Zr4CN3 in R-3m, +1.5% shear strain between [0001] and [1-100]
functional: GGA-PBEsol
lowest q = 0 optical phonon frequency ν_opt (minus sign if imaginary): 123.5 cm^-1

TlMgScCl6 in P312
functional: HSE
lowest q = 0 optical phonon frequency ν_opt (minus sign if imaginary): 37.17 cm^-1